Mn2CoRh9 (space group P4/mmm) by DFT (r2SCAN) -> plasma frequency 4.10 eV, rms Fermi velocity 2.98 ×10⁵ m/s, resistivity times mean free path 9.68 ×10⁻¹⁶ Ω m², lowest plasma frequency 2.91 eV, highest plasma frequency 4.58 eV, resistivity times mean free path along best axis 7.90 ×10⁻¹⁶ Ω m²
RaGaAlO4 (space group P321) by r2SCAN shifted to the HSE06 gap -> refractive index at long wavelengths 1.71, electronic permittivity 2.94, refractive index at 589 nm 1.74, birefringence at long wavelengths 0.014, birefringence at 589 nm 0.016, Abbe number 49
TaCo5Ga4 (space group P4/mmm) by DFT (r2SCAN) -> formation energy -0.20 eV/atom
Ba2Sc2Sn2O (space group I4/mmm) by DFT (r2SCAN) -> computed band gap 0.00 eV
TiVRhIn (space group F-43m) by DFT (r2SCAN) -> mean spins with what they induce (V) 2.99 μB
Y2Sn3 (space group P4/m) by DFT (r2SCAN) -> formation energy -0.67 eV/atom
YIn3Se4 (space group R-3m) by r2SCAN+rVV10 -> electron mass (in the ab plane) 0.63 m_e, electron mass (along c) 4.6 m_e
CaFeRuP2 (space group I-4m2) by hybrid DFT (HSE06) -> computed band gap 0.00 eV
K3Y2RhO6 (space group C2/m) by DFT (r2SCAN) -> volume 14.8 Å³/atom
Cs2ThBr5Cl (space group I4mm) by hybrid DFT (HSE06) -> computed band gap 5.24 eV
Li2Rh3B2 (space group Pbam) by DFT (r2SCAN) -> electrons per atom (filled shells, Rh 4d) 8.3, band centre from the Fermi level (filled shells, Rh 4d) -3.10 eV, electrons per atom (filled shells, B 2p) 2.4, band centre from the Fermi level (filled shells, B 2p) -4.42 eV
Fr3K2AgSb2 (space group R-3m) by r2SCAN+rVV10 -> electron mass (in the ab plane) 0.18 m_e, electron mass (along c) 0.16 m_e
Mn3SnO8 (space group R-3m) by hybrid DFT (HSE06) -> computed least direct gap 3.60 eV, computed band gap with spin-orbit coupling 3.58 eV
Rb3LaNp2O9 (space group P-3m1) by r2SCAN+U -> largest spin moment within a sphere 1.08 μB
K5OsO6 (space group C2/m) by DFT (r2SCAN) -> sizes of spin moments (with spin-orbit coupling, Os) 0.35 μB
Sc4MgAgGa2 (space group R-3m) by DFT (r2SCAN) -> unscreened plasma energy of free electrons 2.52 eV, lowest plasmon 13.14 eV, plasmonic quality −ε1/ε2 at 633 nm 0.03, sunlight absorbed by an opaque piece 47 %, daylight through a 10 nm film 26 %, width of hyperbolic range 0.00 eV